DFT results

compound & space group & system & method & distance from the Li atom to its nearest neighbour, C (charge +1) [Å] & displacement of the Li atom from the lattice site (charge +1) [Å] & distance from the Li atom to its nearest neighbour, C (charge 0) [Å] & displacement of the Li atom from the lattice site (charge 0) [Å] & distance from the Li atom to its nearest neighbour, C (charge -1) [Å] & displacement of the Li atom from the lattice site (charge -1) [Å] \\
\hline
4H-SiC & P63mc & Li on Si's site, on the 2a site with 4 C neighbours at a mean 1.88 Å & DD-RSH-CAM & 2.09 & 0.07 & 2.07 & 0.06 & 1.95 & 0.12 \\